Task: estimate the HSE06 on r²SCAN geometries result for an In atom (neighbours O at 2.02, 2.08, 2.20, 2.24, 2.26 and 2.49 Å; nearest metal Zn at 2.85 Å; 2.74 Å from the defect) at interstitial H (charge +1; as a hydroxyl; nearest metals Zn at 2.4 Å, Zn at 2.4 Å, Zn at 2.6 Å, Zn at 2.6 Å and In at 2.7 Å) in amorphous indium zinc oxide with an atomic In:Zn ratio of 1:5 (remark: such values missed their lab check, which had only other elements; a learned potential made the glass).
Answer: C_Q(¹¹⁵In) -359 MHz and EFG tensor asymmetry 0.78

Task: estimate the rev-vdW-DF2 result for the band of the Hf-O stretch of O bonded to Hf and Mo (mixed with the skeletal bend at Mo bonded to Cl, N and four O; the lower in wavenumber of 2 such; one mode per cell) at the reacting site after the step N-H* + MoO2Cl2 → N-MoO2Cl* + HCl on aminated m-HfO₂(001) carrying 3.8 μ2-NH₂ and 3.8 μ2-OH per nm² (lateral cell size 1.1 nm²) (remark: such values missed their lab check in r2SCAN+rVV10; the product may have lower forms; less sure, as it couples to atoms that were held).
Answer: harmonic vibrational wavenumber ν̃ 385 cm^-1